crystal & case & method & remark & result \\
\hline
a parallel bilayer of WS2 in AbA AbA stacking & under a vertical pressure of 1 GPa, sites lettered from the bottom, anions in capitals & optB86b-vdW & not checked against measurements; sensitive to the choice of valence shells & energy (enthalpy) relative to AbA BcB stacking 96.89 meV per unit cell; interlayer spacing between the facing atomic planes 3.517 Å \\
parallel bilayer of MoS2 with its upper layer shifted 5/12 of the cell's long diagonal from AbA AbA stacking & under a vertical pressure of 2 GPa, sites lettered from the bottom, anions in capitals, AbA BcB is at 1/3 & r²SCAN+rVV10 & not checked against measurements & energy (enthalpy) relative to AbA BcB stacking 14.34 meV per unit cell; interlayer spacing between the facing atomic planes 2.958 Å; electrostatic potential step (vacuum above minus below) -54.1 mV \\
stack of two identically oriented 1H-MoSe2 monolayers with no lateral offset & vertical pressure Pz = 4 GPa, site labels in bottom-up order, uppercase anions & HSE06-D3(BJ) on r²SCAN+rVV10 geometries & not checked against measurements; sensitive to the layer spacing, which this method didn't relax & energy (enthalpy) relative to AbA BcB stacking 289.54 meV per unit cell \\
parallel bilayer of H-MoTe2 in AbA AbA stacking & vertical pressure Pz = 1 GPa, site labels in bottom-up order, uppercase anions & rev-vdW-DF2 & not checked against measurements; sensitive to the choice of valence shells & energy (enthalpy) relative to AbA BcB stacking 139.79 meV per unit cell; interlayer spacing between the facing atomic planes 3.997 Å \\
a parallel bilayer of WSe2 in AbA AbA stacking & under a vertical pressure of 2 GPa, sites lettered from the bottom, anions in capitals & rev-vdW-DF2 & not checked against measurements; sensitive to the choice of valence shells & energy (enthalpy) relative to AbA BcB stacking 142.50 meV per unit cell; interlayer spacing between the facing atomic planes 3.556 Å \\